Crystal  Symmetry  System  Theory  Remark  Result
beta-silicon nitride  -  C_Si, charge +1, spin 1/2, about Cs symmetry, nucleus: N with 3 Si at 1.73 to 1.75 Å, 2.77 Å from the atom with the most spin, mean of 2 alike  hybrid DFT (HSE06)  -  ¹⁴N isotropic hyperfine coupling constant 6.51 MHz; ¹⁴N dipolar HFCC A_dip (A∥ = A_iso + 2A_dip) 3.91 MHz; ¹⁴N nuclear quadrupole coupling constant -1.90 MHz; nuclear quadrupole coupling asymmetry η 0.21; Voronoi atomic spin population ρ 0.067 electrons; PAW-sphere s spin population of the atom 0.003 electrons
w-aluminum nitride  -  V_N, charge -2, spin 1/2, about Cs symmetry, nucleus: N with 4 Al at 1.85 to 2.04 Å, 2.04 Å from the atom with the most spin  PBEsol on HSE06 geometries  -  ¹⁴N isotropic hyperfine coupling constant 6.20 MHz; ¹⁴N dipolar HFCC A_dip (A∥ = A_iso + 2A_dip) 0.41 MHz; ¹⁴N nuclear quadrupole coupling constant 0.36 MHz; Voronoi atomic spin population ρ 0.025 electrons
Si2N2O  Cmc21  P on Si's site, charge -2, spin 1/2, about C1 symmetry, nucleus: N with 2 Si at 1.63 Å, 2.68 Å from the atom with the most spin  DD-PBE0 on HSE06 geometries  this charge is never the stable one  ¹⁴N isotropic hyperfine coupling constant 26.6 MHz; ¹⁴N dipolar HFCC A_dip (A∥ = A_iso + 2A_dip) 3.79 MHz; ¹⁴N nuclear quadrupole coupling constant 1.07 MHz; Voronoi atomic spin population ρ 0.082 electrons
wurtzite gallium nitride  -  Fe_i, charge +3, spin 5/2, about C3v symmetry, nucleus: N with 1 Fe at 1.94 Å and 4 Ga at 2.05 to 2.15 Å, 1.94 Å from the atom with the most spin, mean of 3 alike  PBEsol on HSE06 geometries  -  ¹⁴N isotropic hyperfine coupling constant 4.69 MHz; ¹⁴N dipolar HFCC A_dip (A∥ = A_iso + 2A_dip) -0.20 MHz; ¹⁴N nuclear quadrupole coupling constant 0.23 MHz; Voronoi atomic spin population ρ 0.269 electrons